Computed values

gas-phase ion-pair formation e⁻ + TaEtCl → TaCl⁻ + C2H5⁺ + e⁻
functional: B2GP-PLYP-D3(BJ)//ωB97X-D3(BJ)
remark: not checked against measurements; a ground state's spin is unsure
reaction threshold energy from thermochemistry at 0 K: 10.20 eV

gas-phase dissociative electron attachment e⁻ + SiH2Me2 → SiHMe2⁻ + H
functional: PBE0-D3(BJ)//ωB97X-D3(BJ)
remark: not checked against measurements
reaction threshold energy from thermochemistry at 0 K: 2.95 eV

electron-induced loss of a singly charged oxygen cation from gas-phase ScOF leaving neutral ScF and 2 free electrons
functional: CCSD(T)//ωB97X-D3(BJ)
remark: not checked against measurements
reaction threshold energy from thermochemistry at 0 K: 20.16 eV

electron-induced loss of a singly charged iodine cation from gas-phase MoOClI leaving neutral MoOCl and 2 free electrons
functional: CCSD(T)//ωB97X-D3(BJ)
remark: not checked against measurements; some of this molecule's thresholds have a large triples correction; includes a large, rough spin-orbit shift
reaction threshold energy from thermochemistry at 0 K: 13.28 eV

gas-phase ion-pair formation e⁻ + SiH(OEt) → SiH⁻ + OEt⁺ (rearranged) + e⁻
functional: PBE0-D3(BJ)//ωB97X-D3(BJ)
remark: not checked against measurements
reaction threshold energy from thermochemistry at 0 K: 9.46 eV

gas-phase ion-pair formation e⁻ + SnMeEt → SnEt⁺ + CH3⁻ + e⁻
functional: B2GP-PLYP-D3(BJ)//ωB97X-D3(BJ)
remark: not checked against measurements
reaction threshold energy from thermochemistry at 0 K: 9.02 eV

gas-phase dissociative electron attachment e⁻ + SnMe(NH2)2 → Sn(NH2)2⁻ + CH3
functional: ωB97M-V//ωB97X-D3(BJ)
remark: not checked against measurements
reaction threshold energy from thermochemistry at 0 K: 0.79 eV

gas-phase dissociative ionization e⁻ + GaCp → Ga⁺ + Cp + 2 e⁻
functional: ωB97M-V//ωB97X-D3(BJ)
remark: not checked against measurements
reaction threshold energy from thermochemistry at 0 K: 9.52 eV

gas-phase dissociative ionization e⁻ + SiH3(NMe2) → SiH2(NMe2) + H⁺ + 2 e⁻
functional: B2GP-PLYP-D3(BJ)//ωB97X-D3(BJ)
remark: not checked against measurements
reaction threshold energy from thermochemistry at 0 K: 17.26 eV

the gas-phase dissociative electron attachment e⁻ + OEt → C2H5⁻ + O, parent molecule: ethoxyl radical
functional: CCSD(T)//ωB97X-D3(BJ)
remark: not checked against measurements; a structure keeps a stray imaginary mode
reaction threshold energy from thermochemistry at 0 K: 4.10 eV

process e⁻ + SbCl$_3$(NH$_3$) → SbCl$_2$(NH$_3$)⁻ + Cl (DEA, gas phase, product anion as loosely associated fragments)
functional: r2SCAN-D4//ωB97X-D3(BJ)
remark: not checked against measurements; a ground state's spin is unsure
reaction threshold energy from thermochemistry at 0 K: 1.80 eV

gas-phase dissociative electron attachment e⁻ + Si(nBu)Cl2 → Si(nBu)Cl⁻ + Cl
functional: ωB97M-V//ωB97X-D3(BJ)
remark: not checked against measurements
reaction threshold energy from thermochemistry at 0 K: 2.50 eV